Computed values

compound & case & theory & remark & imaginary vibrational frequency of F in the fixed host (lowest of three modes) [cm⁻¹] & vibrational frequency of F in the fixed host (middle of three modes) [cm⁻¹] & vibrational frequency of F in the fixed host (highest of three modes) [cm⁻¹] \\
\hline
additional F atom in a-Ta₃₆Si₁₄N₅₀ & in one cell, at the highest saddle of the easiest endless path, with nearby atoms Ta 2.05, Si 2.09, Ta 2.09, N 2.27, N 2.31, Ta 2.55 Å away & r²SCAN & a learned potential made the glass & 126 & 373 & 607 \\